Simulation summary

According to r2SCAN meta-GGA, a neutral iron vacancy defect (site 1 of 2) in ZnFePO5 (space group P-1) (32-atom cell) has an average outward relaxation of the first-neighbor shell around the defect of 0.203 Å and a maximum change in position of a host atom of 1.026 Å.
At the r2SCAN meta-GGA level, a neutral In vacancy in Hf6PdIn2 (space group P-62m) (27-atom cell) shows an average outward relaxation of the first-neighbor shell around the defect of -0.137 Å and a maximum change in position of a host atom of 0.422 Å.
At the r2SCAN meta-GGA level, a neutral tantalum vacancy defect in Li2TaO3 (space group C2/m) (36-atom cell) shows an average outward relaxation of the first-neighbor shell around the defect of 0.124 Å and a maximum change in position of a host atom of 0.330 Å.
At the r2SCAN meta-GGA level, a neutral arsenic vacancy defect (site 3 of 5) in ordered In0.875Ga0.125As0.625Sb0.375 (space group R3m) (48-atom cell) shows an average outward relaxation of the first-neighbor shell around the defect of -0.347 Å and a maximum change in position of a host atom of 0.644 Å.
According to r2SCAN meta-GGA, a neutral In-on-P antisite (site 1 of 3) in In4Al2P3As3 (space group P3m1) (48-atom cell) has an average outward relaxation of the first-neighbor shell around the defect of 0.176 Å and a maximum change in position of a host atom of 0.252 Å.
According to rVV10, a neutral Se vacancy (site 1 of 3) in W3VS5Se3 (space group P3m1) (36-atom cell) has an average outward relaxation of the first-neighbor shell around the defect of 0.279 Å and a maximum change in position of a host atom of 1.809 Å.
According to r2SCAN meta-GGA, a neutral Zn vacancy (site 2 of 2) in Cd2ZnS2Se (space group Cm) (24-atom cell) has an average outward relaxation of the first-neighbor shell around the defect of 0.006 Å and a maximum change in position of a host atom of 0.132 Å.
At the rev-vdW-DF2 level, a neutral Te vacancy in 1T-CrTe2 (space group P-3m1) (27-atom cell) shows an average outward relaxation of the first-neighbor shell around the defect of 0.176 Å and a maximum change in position of a host atom of 0.178 Å.
At the r2SCAN meta-GGA level, a neutral fluorine vacancy defect (5-fold site) in Rb2CuF5 (space group P4/mmm) (32-atom cell) shows an average outward relaxation of the first-neighbor shell around the defect of 0.121 Å and a maximum change in position of a host atom of 0.264 Å.
According to r2SCAN meta-GGA, a neutral aluminum vacancy defect (2-fold site) in RuAl5 (space group I4/mcm) (24-atom cell) has an average outward relaxation of the first-neighbor shell around the defect of 0.057 Å and a maximum change in position of a host atom of 0.088 Å.
At the r2SCAN meta-GGA level, a neutral As-on-Ga antisite (next to 1 N) in Ga3B5N4As4 (space group Cm) (32-atom cell) (remark: doubtful: the result may have an error that comes from the set-up or the analysis) shows an average outward relaxation of the first-neighbor shell around the defect of -0.201 Å.
At the r2SCAN meta-GGA level, a neutral Nb-on-Ta antisite (next to 8 Ta) in Ta6NbMo (space group Cmmm) (32-atom cell) shows an average outward relaxation of the first-neighbor shell around the defect of -0.011 Å and a maximum change in position of a host atom of 0.028 Å.
According to r2SCAN meta-GGA, a neutral gallium antisite on the antimony site in Ni5Ga2Sb (space group I4/mmm) (32-atom cell) has an average outward relaxation of the first-neighbor shell around the defect of -0.048 Å and a maximum change in position of a host atom of 0.058 Å.
At the r²SCAN+rVV10 level, a neutral hydrogen vacancy defect (site 2 of 3) in MnC6N6H8O2 (space group C2/m) (46-atom cell) shows an average outward relaxation of the first-neighbor shell around the defect of 0.062 Å and a maximum change in position of a host atom of 0.765 Å.
At the r²SCAN+D3(BJ) level, a neutral selenium antisite on the sulfur site (next to 2 Hf and 1 Ti) in ordered Hf0.5Ti0.5SSe (space group Pm) (24-atom cell) shows an average outward relaxation of the first-neighbor shell around the defect of 0.022 Å and a maximum change in position of a host atom of 0.030 Å.
According to r2SCAN meta-GGA, a neutral magnesium vacancy defect in MgScCu4 (space group F-43m) (48-atom cell) has an average outward relaxation of the first-neighbor shell around the defect of -0.025 Å and a maximum change in position of a host atom of 0.195 Å.
According to r2SCAN meta-GGA, a neutral antimony vacancy defect in GaBPSb (space group P3m1) (36-atom cell) (remark: doubtful: the result may have an error that comes from the set-up or the analysis) has an average outward relaxation of the first-neighbor shell around the defect of 0.328 Å.
At the HSE06 hybrid DFT level, a neutral titanium vacancy defect (site 1 of 3) in SrTi2O5 (space group C2) (48-atom cell) shows an average outward relaxation of the first-neighbor shell around the defect of -0.114 Å and a maximum change in position of a host atom of 0.921 Å.
At the r2SCAN meta-GGA level, a neutral boron vacancy defect in ScRh3B2 (space group P6/mmm) (36-atom cell) shows an average outward relaxation of the first-neighbor shell around the defect of 0.071 Å and a maximum change in position of a host atom of 0.201 Å.
At the r2SCAN meta-GGA level, a neutral tantalum vacancy defect in Zr2TaGe2 (space group P4/mbm) (40-atom cell) shows an average outward relaxation of the first-neighbor shell around the defect of -0.004 Å and a maximum change in position of a host atom of 0.151 Å.
At the r2SCAN meta-GGA level, a neutral Mg vacancy (site 2 of 3) in Mg5Au4Ge (space group P4/mmm) (40-atom cell) shows an average outward relaxation of the first-neighbor shell around the defect of -0.159 Å and a maximum change in position of a host atom of 0.309 Å.
At the r2SCAN meta-GGA level, a neutral bismuth vacancy defect in tristrontium dibismuthide (space group R-3c) (30-atom cell) shows an average outward relaxation of the first-neighbor shell around the defect of -0.053 Å and a maximum change in position of a host atom of 0.217 Å.
At the r2SCAN meta-GGA level, a neutral palladium vacancy defect (11-fold site) in Pd5AgSn3 (space group P63/mcm) (36-atom cell) shows an average outward relaxation of the first-neighbor shell around the defect of -0.071 Å and a maximum change in position of a host atom of 0.241 Å.
According to r2SCAN meta-GGA, a neutral iridium vacancy defect in W2IrRh (space group I4/mmm) (32-atom cell) has an average outward relaxation of the first-neighbor shell around the defect of -0.031 Å and a maximum change in position of a host atom of 0.046 Å.
At the r2SCAN meta-GGA level, a neutral calcium antisite on the barium site in BaCaZnS3 (space group Cmcm) (36-atom cell) shows an average outward relaxation of the first-neighbor shell around the defect of -0.091 Å and a maximum change in position of a host atom of 0.101 Å.
At the r2SCAN meta-GGA level, a neutral copper vacancy defect (next to 8 Ag and 4 Cu) in Ag5Cu3 (space group Cm) (32-atom cell) shows an average outward relaxation of the first-neighbor shell around the defect of -0.003 Å and a maximum change in position of a host atom of 0.029 Å.
According to r2SCAN meta-GGA, a neutral silver antisite on the palladium site (next to 2 Ag and 10 Pd) in Pd7Ag (space group Fm-3m) (32-atom cell) has an average outward relaxation of the first-neighbor shell around the defect of 0.011 Å and a maximum change in position of a host atom of 0.016 Å.
At the r2SCAN meta-GGA level, a neutral lead antisite on the selenium site (site 3 of 4) in MgPb7Se8 (space group P-1) (32-atom cell) shows an average outward relaxation of the first-neighbor shell around the defect of 0.115 Å and a maximum change in position of a host atom of 0.292 Å.
At the HSE06 hybrid DFT level, a neutral arsenic antisite on the antimony site in ordered AlP0.4As0.2Sb0.4 (space group Imm2) (70-atom cell) shows an average outward relaxation of the first-neighbor shell around the defect of -0.143 Å and a maximum change in position of a host atom of 0.149 Å.
According to r2SCAN meta-GGA, a neutral Sb vacancy in LaYSbTe (space group R3m) (28-atom cell) has an average outward relaxation of the first-neighbor shell around the defect of 0.029 Å and a maximum change in position of a host atom of 0.053 Å.
At the r2SCAN meta-GGA level, a neutral titanium antisite on the niobium site in TiNbMoGa (space group P4mm) (32-atom cell) shows an average outward relaxation of the first-neighbor shell around the defect of -0.010 Å and a maximum change in position of a host atom of 0.028 Å.
According to r2SCAN meta-GGA, a neutral Sn vacancy in Pd13Sn2 (space group P-1) (30-atom cell) has an average outward relaxation of the first-neighbor shell around the defect of -0.042 Å and a maximum change in position of a host atom of 0.056 Å.